Simulation summary

clean (1̄11) face of ZrO₂ in the monoclinic phase, surface Zr atom (bonded to 7 O, and to O of the adsorbate; 1.5 Å below the adsorbate-free surface's top heavy atom) beside intact adsorbed O3, coverage 0.75 per nm² | HSE06 ΔSCF on r2SCAN+rVV10 geometries (remark: its lab check passed, but had no case like this; its calibration, in a metal, may not carry over; less sure for a transition metal in a compound) | Zr 3d5/2 core ionization energy (relative to the vacuum level of the surface with no adsorbate, calibrated using one experimental peak) 186.80 eV